Q: What does PBE0-D3(BJ)//ωB97X-D3(BJ) give for gaseous Cr(CO)3 (name: tricarbonylchromium) (remark: not checked against measurements; a ground state's spin is unsure)?
A: The electron affinity (vertical) is 1.24 eV, the adiabatic electron affinity is 1.39 eV and the vertical detachment energy of the anion is 1.49 eV.

Q: What does r²SCAN-D4//ωB97X-D3(BJ) give for gaseous RuO2I (name: iododioxoruthenium) (remark: not checked against measurements; probably a little low, as the bonds to iodine come out too short)?
A: The electron affinity (vertical) is 2.83 eV and the vertical detachment energy of the anion is 3.10 eV.

Q: What does B2GP-PLYP-D3(BJ)//ωB97X-D3(BJ) give for gaseous PtBr(CO) (name: bromo(carbonyl)platinum) (remark: not checked against measurements; includes a large, rough spin-orbit shift)?
A: The electron affinity (vertical) is 3.62 eV and the adiabatic electron affinity is 3.83 eV.

Task: estimate the ωB97M-V//ωB97X-D3(BJ) result for gaseous AsI (name: arsenic monoiodide) (remark: not checked against measurements; probably a little low, as the bonds to iodine come out too short).
Answer: electron affinity (vertical) 1.41 eV and vertical detachment energy of the anion 1.57 eV

Task: estimate the B2GP-PLYP-D3(BJ)//ωB97X-D3(BJ) result for gaseous TeHI (name: hydridoiodotellurium) (remark: not checked against measurements; probably a little low, as the bonds to iodine come out too short).
Answer: electron affinity (vertical) 0.84 eV and vertical detachment energy of the anion 2.47 eV

Task: estimate the B2GP-PLYP-D3(BJ)//ωB97X-D3(BJ) result for gaseous ReOF2 (name: difluorooxorhenium) (remark: not checked against measurements).
Answer: electron affinity (vertical) 1.29 eV

Task: estimate the ωB97M-V//ωB97X-D3(BJ) result for gaseous NiF(dmap) (name: (1-dimethylamino-2-propoxo)fluoronickel) (remark: not checked against measurements; the double hybrid and the other functionals disagree).
Answer: electron affinity (vertical) 0.48 eV

Q: What does B2GP-PLYP-D3(BJ)//ωB97X-D3(BJ) give for gaseous AlF2I (name: difluoroiodoaluminium) (remark: not checked against measurements)?
A: The electron affinity (vertical) is 0.19 eV, the adiabatic electron affinity is 1.24 eV and the vertical detachment energy of the anion is 2.40 eV.